First-principles data

BaSr₂CaSe₄ in Cmmm, +1.5% biaxial strain in the (010) plane, other dimensions held by GGA-PBEsol -> total energy per atom referenced to zero strain 4.743 meV per atom, mean in-plane stress σ_∥ (positive = tensile) 1.624 GPa
Nb₄Ir₄Ga₂BiSb in I4̄ by HSE (remark: without LO-TO splitting) -> highest-frequency Γ mode without LO–TO splitting 261 cm^-1
Li₂Ta₂SeS₃ in P3m1, +1.5% uniaxial strain along [1-100], other dimensions held by HISS -> calculated energy band gap 1.18 eV
Ca₄TeO₃ in Pm3̄m by DFT-LDA (remark: doubtful: it includes the strain energy of another functional's geometry) -> ΔE_mix vs. Fm3̄m CaO and Fm3̄m CaTe 718.5 meV per atom
Hf₃N in P6₃22 by r²SCAN -> formation enthalpy -1.05 eV atom⁻¹
α-SnS in Pnma, -2.25% uniaxial strain along [010] by r²SCAN -> calculated energy band gap 1.07 eV [measured: unstrained SnS (orthorhombic, Pnma): band gap = 1.08 eV]
ScAsO₄ in Pbcn by r²SCAN -> cell volume per atom 10.7 A^3/atom
HgTlInSnBr₄ in Cm by HSEsol -> cell volume per atom 31.8 A^3/atom
Os₂B₃ in P6₃/mmc by r²SCAN -> average DOS within approximately ±0.2 eV of the Fermi level 0.145 states/eV per atom
Ga₂Al₃O₈ in C2/m, -2% biaxial strain in the (010) plane by r²SCAN -> average DOS within approximately ±0.4 eV of the Fermi level 0.352 states/eV per atom, total energy per atom referenced to zero strain 9.116 meV per atom, mean in-plane stress σ_∥ (positive = tensile) -7.753 GPa
GaAlNAs in P3m1 by GGA-PBEsol -> cell volume per atom 16.4 A^3/atom
KScTe2 in R3m by GGA-PBEsol -> cell volume per atom 31.4 A^3/atom
VNb₂TaC₄ in Pmm2 by r²SCAN -> average DOS within approximately ±0.2 eV of the Fermi level 0.414 states/eV per atom
GaGe₂Sb in I4̄2d by DFT-LDA (remark: doubtful: it includes the strain energy of another functional's geometry) -> formation enthalpy 0.04 eV atom⁻¹
SrCaZnAs2 in Cmc21 by GGA-PBEsol -> formation enthalpy -1.01 eV atom⁻¹
BeZn₄S₄Te in R3m by r²SCAN -> wavenumber of the lowest-lying optical phonon at the Brillouin zone centre (negative if imaginary) 39.02 cm^-1
CaMn₂P₂ in P3̄m1, +1.5% uniaxial strain along [0001], other dimensions held by PBEsol+DMFT -> largest persistent d-electron local moment in the paramagnet 3.018 μB, instantaneous d-shell moment (maximum over sites) 3.311 μB
SnTaNbS₅O in Cm by GGA-PBEsol -> formation enthalpy -0.99 eV atom⁻¹
VMo₆ in R3̄m by GGA-PBEsol (remark: without LO-TO splitting) -> highest-frequency Γ mode without LO–TO splitting 262 cm^-1
LiRh₂NiC in P4/mmm by DFT-LDA -> cell volume per atom 11.5 A^3/atom
GaVO4 in Cmcm by GGA-PBEsol -> incompressibility 104 GPa
Cu₂HfSe₃ in C2/m by GGA-PBEsol -> S-wave velocity of the polycrystalline material 1.874 km s⁻¹, θ_D^el 229.3 K
SrLa₂Cu in P4mm, on the lattice of SrLa2Ag by r²SCAN -> in-plane ρ_0 × λ (⊥ c) 16.52 10⁻¹⁶ Ω m², bulk resistivity × MFP, c direction 32.70 10⁻¹⁶ Ω m²
Cd₃Zn₂Se₂Te₃ in R3m by GGA-PBEsol (remark: without LO-TO splitting) -> highest-frequency Γ mode without LO–TO splitting 217 cm^-1